Calculated properties

Ir(C2H4)2(acac) adsorbed on Ir(111) precovered with 2.5 acac per nm², 1.61 nm² cell, acac: acetylacetonate
functional: optB88-vdW//rev-vdW-DF2
remark: the same calculation in rev-vdW-DF2 missed its lab check on clean surfaces
adsorbate binding energy (negative = attractive): -1.17 eV

hydroxylated rutile SnO2(110) slab, 4.7 terminal OH and 4.7 μ-OH per nm², surface O atom (bonded to Sn, and to Ti of the adsorbate; level with the adsorbate-free surface's top heavy atom) beside the adsorbed product of the step O-H* + TiCl4 → O-TiCl3* + HCl, coverage 0.78 × 10¹⁴ cm⁻²
functional: PBEsol ΔSCF on r²SCAN+rVV10 geometries
remark: its lab check passed, but had no case like this; the product may have lower forms
E_B(O 1s) (adsorbate-free surface E_vac = 0, calibrated to one experimental line): 535.64 eV
O 1s chemical shift referenced to the substrate's own O 1s line: -0.30 eV

2H-WS2 [P63/mmc], Mo on W's site next to interstitial H, 2H polytype, at the measured lattice, charge -1, Cs symmetry, local vibrational mode: the highest of 4, mainly a stretch of S-H
functional: DFT (r2SCAN)
mode kinetic energy fraction on the defect H: 0.98
fractional contribution to the kinetic energy of the mode from one sulfur atom located 1.45 Å from the defect hydrogen: 0.02
tilt of the defect H atom's oscillation direction away from the c-axis: 52 °

amorphous Ta2O5 with 4.7×10¹⁴ OH/cm², reaction O-H* + O-Ta(NtBu)(NEt2)2* → (O)2Ta(NtBu)(NEt2)* + HNEt2 (later ligand exchange; following O-H* + Ta(NtBu)(NEt2)3 → O-Ta(NtBu)(NEt2)2* + HNEt2; the grafted Ta is bonded to one O of the surface), 1.27 nm² supercell
functional: transition-state theory on ωB97M-V//r²SCAN+rVV10
remark: r2SCAN+rVV10 missed its lab check on barriers; may be largely strain; one patch of a glass that a learned potential made; other bonds change too; the starting surface has a lower form
log k (base 10, s⁻¹), 100 °C: 4.6
log k (base 10, s⁻¹), 200 °C: 6.3
log k (base 10, s⁻¹), 300 °C: 7.4
log k (base 10, s⁻¹), 400 °C: 8.2

Cl-terminated α-cristobalite SiO2(101) (4.9 Cl nm⁻²), etch step (*O)SiCl3 + Cl2(g) → *OCl + SiCl4(g) (Cl2 breaking the last Si-O back bond; once the site has reacted with 2 HCl), cell area 1.63 nm²
functional: r²SCAN+rVV10
equilibrium length of the product's new O-Cl bond: 1.69 Å

monoclinic HfO2 [P21/c], C on O's site next to Y on Hf's site, charge 0, spin 1/2, on the O site with 3 Hf at a mean 2.08 Å, about C1 symmetry, nucleus: Hf with 7 O at 2.05 to 2.22 Å, 3.09 Å from the atom with the most spin
functional: hybrid DFT (HSE06)
Voronoi spin population of the atom: 0.007 electrons
d-orbital spin population in the atom's PAW sphere: 0.005 electrons

interstitially incorporated Re in amorphous Ta50Si20N30, inserted into the largest voids, then relaxed, average over sites
functional: PBEsol on r²SCAN geometries
remark: the same calculation in r2SCAN missed its lab check; a learned potential made the glass; an estimate, as the glass settled further at some sites; single hops understate the barrier to diffusion
solution energy at the saddle point of the lowest-barrier hop, relative to bulk Re: 2.08 eV

gas-phase protolysis Pt(MeCp)(CH3)2F + HF → Pt(MeCp)(CH3)F2 + CH4
functional: ωB97X-D3(BJ)
bond length r(Pt–C) (reactant 1, reacting bond): 2.04 Å
Mayer bond order of the reacting Pt-C bond in the first reactant: 0.91
Pt Hirshfeld charge (first reactant): 0.53 e
H–F bond length (reacting bond, second reactant): 0.93 Å
MBO of the reacting H–F bond in reactant 2: 0.97

O vacancy near the interface of a SiO2 layer on the polar faces of Al0.25Ga0.75N, d = 5.6 Å into a-SiO2 from the metal-polar (0001) Al0.25Ga0.75N interface (#1), 2 Si nearest neighbours
functional: hybrid DFT (HSE06)
remark: one site in one model
net spin magnetic moment in charge state +2: 0.00 μB
shortest Si-Si distance across the vacancy in charge state +2: 6.37 Å

beta-Ga₂O₃, technetium dopant on a gallium site, charge +2, spin 1, on the Ga site with 6 O at a mean 2.00 Å, about C1 symmetry, nucleus: Tc with 6 O at 1.84 to 2.05 Å, part of the defect and with the most spin
functional: PBEsol on HSE06 geometries
remark: not checked against measurements
e²qQ/h of ⁹⁹Tc: 34.0 MHz

reaction C2H5* → C2H4* + H* on Al-terminated Al3Ta(110) precovered with 4.3 C2H5 per nm², supercell area of 1.4 nm²
functional: RPBE//rev-vdW-DF2
transition-state energy relative to the adsorbed reactant: 1.25 eV
activation energy of the reverse reaction from the separately adsorbed products: 1.49 eV

TiO2 [P42/mnm], rutile-type structure, in shear on (001) along [010], other stresses relaxed
functional: DFT (r2SCAN)
strain energy at 1.4% shear strain: 0.8 meV atom⁻¹

HfOF2 (amorphous), reaction Hf* + 4 F* + 2 SiI4(g) → Hf vacancy + HfF2I2(g) + 2 SiFI3(g) at a top Hf atom (originally bonded to 6 F), 1.39 nm² supercell
functional: rev-vdW-DF2//r²SCAN+rVV10
remark: r2SCAN+rVV10 missed its lab check on which materials etch; one site of one small amorphous model
net reaction energy per atom removed: 1.98 eV

Ge(100)-(2×1) with every dimer capped by one OH and one H, the OH groups aligned on one side of the row, C atom (in C2H5Zn; bonded to 3 H and C) of reacted ZnEt2 (split into C2H6OZn (with OH from the slab, on O) and C2H5 (on Ge)), coverage 0.78 × 10¹⁴ cm⁻²
functional: r²SCAN ΔSCF on r²SCAN+rVV10 geometries
remark: not checked against measurements; other products may be lower
C 1s binding energy shift vs. C bonded to 3 H and C in gas-phase DEZ: -1.31 eV
initial-state part of the C 1s shift (relative to C bonded to 3 H and C in gaseous ZnEt2): 0.12 eV
screening part of the C 1s XPS binding-energy shift relative to C bonded to 3 H and one C in gas-phase DEZ: -1.43 eV

gaseous SFBr, name: bromofluorosulfur
functional: binary-encounter-Bethe (BEB) theory on G0W0 levels//ωB97X-D3(BJ)
remark: not checked against measurements
Maxwellian-averaged ionization rate coefficient at an electron temperature of 2 eV: 2.3e-16 m³/s
Maxwellian-averaged ionization rate coefficient at an electron temperature of 3 eV: 1.9e-15 m³/s
Maxwellian-averaged ionization rate coefficient at an electron temperature of 5 eV: 1.2e-14 m³/s
Maxwellian-averaged ionization rate coefficient at an electron temperature of 10 eV: 6e-14 m³/s

pre-reactive complex for the protonolysis reaction BBr2NH2 + NH3 → BBr(NH2)2 + HBr in the gas phase, singlet state
functional: ωB97X-D3(BJ)
H-Br bond distance (bond that forms during the reaction): 2.97 Å
H–Br Mayer BO (bond made in the reaction): 0.00

Cu3Sn(011) slab [Pmmn], D0ₐ type, lattice setting b < c < a, 16.0 Å thick slab relaxed in a 1×1 surface cell, cleaved between planes spaced 0.61 Å, Cu-terminated on both faces, Sn atom 0.42 Å beneath the topmost atom
functional: DFT (r2SCAN)
z − z_bulk (z along the outward surface normal): 0.28 Å
in-plane displacement from the bulk position: 0.03 Å
q_Bader: 0.24 e
closest Sn-Cu contact: 2.596 Å

amorphous InGaO_x (In/Ga = 1/5), O atom (bonded to 3 Ga; 2.46 Å from the defect) at interstitial H (charge -1; as H on metal; nearest metals Ga at 1.6 Å, Ga at 1.7 Å, Ga at 2.7 Å, Ga at 3.1 Å and Ga at 3.1 Å)
functional: LAK on r²SCAN geometries
remark: such values missed their lab check; a learned potential made the glass; usually not the lowest form at this charge
C_Q(¹⁷O): 4.38 MHz

niobium trialuminide (NbAl3) [I4/mmm], Ru dissolved, rich limits from the elemental reference phases or the onset of spontaneous vacancy formation, neglecting secondary compound phases
functional: optB86b-vdW on r²SCAN geometries
remark: the same calculation in r2SCAN missed its lab check; this route is in doubt
activation energy for Al-vacancy-mediated diffusion at equilibrium under Nb-rich conditions, referenced to the most stable site: 2.74 eV
activation energy for Al-vacancy-mediated diffusion at equilibrium under Al-rich conditions, referenced to the most stable site: 5.54 eV

amorphous Si3N4 surface terminated with 4.3 NH2 and 4.3 NH per nm², etch step (*N)SiF3 + HF(g) → *NH + SiF4(g) (HF breaking the last Si-N back bond, with a neighbouring group of the surface as the proton's relay; once the site has reacted with 2 HF), reaction site: Si, initial bonds to F: 1.57, 1.58 and 1.59 Å, to N: 1.68 Å, bond broken: 1.68 Å, cell area: 1.16 nm²
functional: r²SCAN+rVV10
remark: this method missed its lab check on barriers; a higher saddle may lie on the way; its edge-sharing tetrahedra may be unusually reactive; one patch of a glass that a learned potential made; one site of one small amorphous model; the reference surface relaxed to a lower form; the surface is metastable, as it has a lower form
intrinsic activation barrier (referenced to the adsorbed reactants): 0.53 eV
energy of the transition state with respect to the infinitely separated reactants: -0.32 eV
reverse activation barrier measured from an intermediate state: 0.93 eV
overall activation barrier including desorption (largest uphill energy difference from any state to a later one): 0.56 eV

(Ca, Ti) co-doped layered hexagonal Al0.75Sc0.25N with 8.33% Ca and 8.33% Ti on the cation sites, layers held flat, zero stress, one Al28Sc12Ti4Ca4N48 special quasirandom structure (SQS)
functional: DFT (r2SCAN)
remark: not checked against measurements
a-axis lattice constant: 3.470 Å
lattice parameter c: 4.336 Å

a single Ag adatom at an A step (with a square microfacet) of Ru(0001)
functional: RPBE
remark: the same calculation in r2SCAN+rVV10 missed its lab check on metal adatoms
adatom adsorption energy at the lower step edge, referenced to the isolated atom (negative if bound): -2.540 eV

defect complex of an oxygen vacancy and an added fluorine atom near the a-HfO2/a-SiO2 heterointerface (model 2), 0.3 angstroms inside the HfO2 (amorphous) from interface 1
functional: DFT (r2SCAN)
remark: one site in one model; a lower structure may be missing; not checked against measurements
binding energy (positive if bound) relative to interstitial F 5.5 Å into the amorphous SiO2, Fermi level at the VBM of amorphous HfO2: 2.48 eV
binding energy (positive if bound) relative to interstitial F 5.5 Å into the amorphous SiO2, Fermi level at mid-gap of amorphous HfO2: 3.10 eV

SiF3N(CH3)2* on Co/Si-terminated CoSi2(110)
functional: r²SCAN+rVV10//rev-vdW-DF2
remark: the same calculation in rev-vdW-DF2 missed its lab check
adsorbate binding energy (negative = attractive): -0.74 eV
ΔE_f (references: CH4(g), NH3(g), SiH4(g), HF(g), H2(g)): -3.40 eV

indium(III) phosphide (InP), Pd dopant on an In site (PdIn), most stable geometry for each charge state
functional: hybrid DFT (HSE06)
remark: the spin is unsure
defect relaxation volume in charge state -1 at E_F = E_VBM: -12.5 Å^3
relaxation volume (charge state -1, electron reservoir at the CBM): -26.7 Å^3
biaxial strain coefficient of the defect formation energy ((001) plane, tensile positive), lowest value over all orientations, charge state -1, Fermi energy at the valence-band edge: 13 meV/%
upper bound over defect orientations of the formation energy change per unit tensile biaxial strain in the (001) plane, charge -1, Fermi level at VBM: 69 meV/%
strain derivative of the defect formation energy for uniaxial stress along [110] (tensile strain positive), charge state -1, E_F at the VBM, minimum over defect orientations: -28 meV/%
max. dE_f/dε over orientations (uniaxial stress ∥ [110], tensile ε > 0, q = -1, E_F = E_VBM): 41 meV/%

monoclinic zirconium oxide [P21/c], Hg dopant on a Zr site (HgZr), charge -1, spin 1/2, about C1 symmetry, nucleus: Hg with 6 O at 2.12 to 2.43 Å, part of the defect, 2.2 Å from the atom with the most spin
functional: r²SCAN on HSE06 geometries
remark: this charge is never the stable one; the isotropic part lacks core polarization
isotropic ¹⁹⁹Hg hyperfine coupling a: -1386 MHz
anisotropic ¹⁹⁹Hg hyperfine constant b (A∥ = a + 2b): -116 MHz

SiH3Cl adsorbed at 4.0 PF3 nm⁻² precoverage on the Si-terminated tetragonal MoSi2(112) surface, supercell area of 1.24 nm²
functional: r²SCAN+rVV10//rev-vdW-DF2
remark: the same calculation in rev-vdW-DF2 missed its lab check on clean surfaces; an adsorbed state may be short-lived; the layer has a lower arrangement that the search missed; the search may have missed a lower arrangement of the layer
adsorbate binding energy (negative = attractive): -0.45 eV
change in adsorption energy relative to the clean surface (positive = weaker binding): -0.11 eV

gaseous GaH2(hmds), name: (bis(trimethylsilyl)amido)dihydridogallium
functional: binary-encounter-Bethe (BEB) theory on Hartree-Fock orbitals with an ωB97M-V threshold
remark: this method missed its lab check
maximum total electron-impact ionization cross section: 28.7 Å²

amorphous InZnO_x (In/Zn = 2/1), O atom (bonded to 3 In; 3.69 Å from the defect) at interstitial H (charge -1; as a hydroxyl; nearest metals In at 2.6 Å, In at 2.8 Å, In at 2.8 Å, In at 2.8 Å and In at 3.2 Å)
functional: DFT (r2SCAN)
remark: not checked against measurements; a learned potential made the glass; it may ionize in a larger cell; metals trap two of the electrons, and in HSE06 such forms are almost never as stable as charge +1; includes a lasting rearrangement of the glass; without the cell's charged background, about 0.2 eV higher per unit of positive charge; with the core hole its sign may differ
initial-state ΔBE(O 1s) vs. the O mean in the defect-free film: -0.99 eV
initial-state oxygen 1s core-electron binding energy minus that of the same atom without the defect: -0.78 eV

aqueous H2O2/F⁻ oxidation of the Si-Ge bond in a SiH2(OH)-GeH3 cluster representing SiGe, microsolvated by 3 additional waters, 1 M etchant with its components preassociated, oxidation via a stepwise route
functional: r²SCAN-D4/SMD//B3LYP-D4
remark: this method missed its lab check; ωB97M-V's barriers for Ge and SiGe are far above those from measured etch rates
Δ‡G at 25 °C (greatest increase from the reactants or any preceding local minimum): 42.5 kJ mol⁻¹
log10(k_Eyring/s⁻¹) per bond at 25 °C with 1 mol/L pre-associated etchant: 5.3

Zn-doped InSb (F-43m, 2.3×10²⁰ cm⁻³, 1.56% of In sites substituted), ordered doping with neutral centers, lattice parameters constrained to undoped r2SCAN+rVV10 values, excluding spin-orbit coupling
functional: TASK on r²SCAN geometries
remark: not checked against measurements
E_VBM − E_F: 0.132 eV
E_C − E_F: 0.552 eV

a shorted capacitor of wurtzite Al0.67Sc0.33N (0001) between Ti-ended TiN(111) electrodes, 8 cation planes thick, ordered alloy with zigzag chains of the rarer cation, rock-salt TiN strained to fit the film, single domain, with Al in place of the metal of the electrode's first plane at its top interface
functional: PBEsol on r²SCAN+rVV10 geometries
remark: not checked against measurements; the electrode is strained by up to 5.6%; an interface reacted
Δ[(φ_n,top + φ_n,bottom)/2] between polarization states (up − down): 0.00 eV
energy difference between polarization states (up minus down): -1.26 J/m^2